MnSi2Bi (space group P2/m) / r2SCAN+rVV10 / volume 17.3 Å³/atom